Simulation summary

La4ZnAg2Ga [R3m], R3m order with 75% unlike pairs
functional: BEEF-vdW
computed energy band gap: 0.00 eV

CdPb3S2SeTe [I4mm]
functional: HSE06
computed energy band gap: 0.00 eV

AgSi2As3 [Cc]
functional: TASK
computed energy band gap: 0.47 eV

CuCo₂Al₃ [I4/mmm], +6.75% shear strain between [100] and [001]
functional: r2SCAN
computed energy band gap: 0.00 eV

VSn₂PtS₈ [P-3m1], spins alternating (0001) planes
functional: rev-vdW-DF2
computed energy band gap: 0.00 eV

Cd₆MgZnS₆Se₂ [Fmm2]
functional: HSE06
computed energy band gap: 2.15 eV

CrRhF₆ [P-31c], on the lattice of CuRhF6
functional: HSE06
computed energy band gap: 3.76 eV

Pb2Cd2SnSe5 [P-1], at 2 GPa
functional: HSE12s
computed energy band gap: 0.79 eV

Co₂Ag₂Ni [I4mm]
functional: HSE03
computed energy band gap: 0.00 eV

PtS2 [P63mc]
functional: HSE12s
computed energy band gap: 1.52 eV
experiment: PtS2 (P-3m1): band gap 0.95 eV

ilmenite-type nickel titanium oxide, at 4 GPa
functional: HSE06
computed energy band gap: 4.03 eV

rocksalt yttrium mononitride [Fm-3m], -0.8% biaxial strain in the (110) plane
functional: revM06
computed energy band gap: 2.69 eV
experiment: unstrained YN (Fm-3m): band gap 1.5 eV

NbV₇B₈ [C2]
functional: LAK
computed energy band gap: 0.00 eV

ZrMn6GaGe5 [P-6m2]
functional: HSE06
computed energy band gap: 0.00 eV

Hg₄Zn₂S₃Te₃ [P3m1], at 1.5 GPa
functional: PBEsol
computed energy band gap: 0.00 eV

ScSb₃Se₄Te₂ [Cm]
functional: HSE06+D3(BJ)
computed energy band gap: 0.82 eV